DFT results

formula & space group & theory & E$_{form}$ [eV per atom] \\
\hline
Na5TlC12(BH4)2 & P21/m & r2SCAN+rVV10 & -0.17 \\
WCo$_{6}$Pt intermetallic & Amm2, No. 38 & r2SCAN meta-GGA & 0.12 \\